Calculated properties

Task: estimate the r2SCAN meta-GGA result for an O atom (bonded to 2 In and 1 Ga; to 3 In and 1 Ga without the defect; 3.63 Å from the defect) at interstitial H (charge +1; as a hydroxyl; nearest metals Ga at 2.3 Å, In at 2.6 Å, Ga at 2.7 Å, In at 2.9 Å and In at 2.9 Å) in a-In-Ga-O (cation ratio In:Ga = 1:5) (remark: not checked against measurements; a learned potential made the glass; without the cell's charged background, about 0.2 eV higher per unit of positive charge; with the core hole its sign may differ).
Answer: O 1s XPS binding energy shift (initial-state approximation) referenced to the mean of all O sites in the defect-free film 0.34 eV and initial-state contribution to the O 1s binding energy shift, referenced to the same atom with no defect present 0.14 eV

Q: What does transition-state theory on RPBE with PBEsol's prefactor give for a single Mo atom adsorbed at an A-type, square-microfaceted step of Pd(111) (remark: the same calculation in r2SCAN+rVV10 missed its lab check on barriers; the adatom is metastable, as it's lower once it enters or rearranges the surface; functionals disagree on its spin; the slab's magnetism may be an artefact; the prefactor is assumed, and may be tenfold off)?
A: The per-path rate constant for interlayer exchange down the step at 25 °C is 6e+07 s⁻¹, the per-path rate constant for interlayer exchange down the step at 100 °C is 5.7e+08 s⁻¹, the per-path rate constant for interlayer exchange down the step at 250 °C is 7.4e+09 s⁻¹ and the per-path rate constant for interlayer exchange down the step at 400 °C is 3.1e+10 s⁻¹.

Task: estimate the DD-PBE0 on HSE06 geometries result for Mo on Ti's site in rutile TiO2 (P42/mnm) (charge +1, spin 1/2, about Cs symmetry, nucleus: O with 1 Mo at 1.96 Å and 2 Ti at 1.97 to 2.01 Å, 1.96 Å from the atom with the most spin, mean of 2 alike) (remark: its structure isn't quite that of the measured centre).
Answer: isotropic hyperfine parameter a for ¹⁷O 1.99 MHz, ¹⁷O dipolar hyperfine coupling T (A∥ = a_iso + 2T) -7.11 MHz, electric quadrupole interaction constant eQV_zz/h of O-17 -1.59 MHz and local spin population from Voronoi analysis 0.043 electrons

Task: estimate the rev-vdW-DF2 result for MoO₂Br₂/Mo₃Si(110) (Si-terminated, Si precoverage 17.7 nm⁻²) (lateral cell area: 1.35 nm²) (remark: the surface itself rearranges; an adsorbed state may be short-lived; the search may have missed a lower arrangement of the layer).
Answer: adsorbate net charge from Bader charge analysis -2.30 e, ΔΦ (after minus before adsorption) 0.43 eV and wavenumber of the stiffest harmonic adsorbate mode 671 cm⁻¹

Q: What does ωB97M-V/SMD//B3LYP-D4 give for the intermediate in the aqueous oxidation of the Ge-Ge bond of GeH2(OH)-GeH3 (a cluster model of germanium) by H2O2 with HF (3 further explicit waters, etchant at 1 mol/L, its parts already together, multistep oxidation; at this point: adduct)?
A: The Wiberg bond order between the central Ge and the leaving Ge is 0.97, the IAO net charge q(Ge) of the central atom is 0.64 e and the charge of the departing Ge atom in the intrinsic atomic orbital basis is 0.27 e.

Q: What does r2SCAN meta-GGA give for O-site F next to Si-site Sn in quartz (silica) (P3₂21, trigonal) (lowest-energy configuration for each charge state) (remark: not checked against measurements)?
A: The Ω_rel for q = +1 with EF at the valence-band maximum is 6.8 Å³, the relaxation volume in charge state +1 with the Fermi level at the conduction band minimum is 21.7 Å³, the rate of change of the formation energy with equibiaxial tensile strain in (001), charge +1, Fermi level at the top of the valence band is -26 meV/%, the strain derivative of the defect formation energy for uniaxial stress along [100] (tensile strain positive), charge state +1, EF at the VBM, minimum over defect orientations is -65 meV/% and the maximum strain derivative of the defect formation energy over orientations, uniaxial tension along [100], charge state +1, Fermi level at the VBM is 52 meV/%.

Task: estimate the binary-encounter-Bethe (BEB) theory on G0W0 levels//ωB97X-D3(BJ) result for gaseous TaEtCl2 (name: dichloro(ethyl)tantalum) (remark: not checked against measurements; a ground state's spin is unsure).
Answer: electron-impact total ionization cross section (TICS) at 8 eV 0.0880 Å², electron-impact total ionization cross section (TICS) at 10 eV 0.537 Å², electron-impact total ionization cross section (TICS) at 12 eV 1.21 Å², electron-impact total ionization cross section (TICS) at 15 eV 3.65 Å², electron-impact total ionization cross section (TICS) at 20 eV 8.18 Å² and electron-impact total ionization cross section (TICS) at 30 eV 13.9 Å²

Task: estimate the r²SCAN on HSE06 geometries result for Ge-site Ir in rutile germania (P4₂/mnm, tetragonal) (charge +1, spin 1, about D2h symmetry, nucleus: O with 2 Ge at 1.91 Å and 1 Ir at 1.92 Å, 1.92 Å from the atom with the most spin, mean of 2 alike).
Answer: electric quadrupole interaction constant eQV_zz/h of O-17 6.77 MHz and local spin population from Voronoi analysis 0.133 electrons

Task: estimate the PBEsol on HSE06 geometries result for a substitutional S atom next to interstitial C in cubic diamond (carbon) (charge +1, spin 1/2, about C1 symmetry, nucleus: C with 4 C at 1.49 to 1.56 Å, 2.22 Å from the atom with the most spin).
Answer: isotropic HFCC for ¹³C 31.3 MHz, b(¹³C) (where A∥ = a + 2b) 3.38 MHz and local spin population from Voronoi analysis 0.029 electrons

Task: estimate the HISS result for an O vacancy with added NH near the interface of monoclinic HfO2(001) on amorphous SiO2 (6.2 Å into the amorphous SiO2 from interface 1) (remark: one site in one model; shallow levels aren't counted).
Answer: stable charge state with the Fermi level at the VBM of monoclinic HfO₂ 1 e and lowest-energy charge state with EF at the CBM of monoclinic HfO₂ 0.00 e

Task: estimate the ωB97X-D3(BJ) result for the post-reaction complex for the gas-phase ligand metathesis WH₃Br₂ + SiH₄ → WH₄Br + SiH₃Br (multiplicity: doublet).
Answer: excess of spin-up over spin-down electrons on the first reactant's atoms 0.89

Task: estimate the rev-vdW-DF2 result for an ordered monolayer of the phosphonic acid C12H11O3P (R-PO(OH)2 → RPO3H* + ½ H2, R = biphenyl-4-yl) on bare Ta(110) surface (molecules packed at 4.35 per nm², 2 to a cell) (remark: this kind of calculation missed its lab check).
Answer: monolayer height, measured from the uncoated surface's highest atom to the molecules' highest atom with H omitted 11.8 Å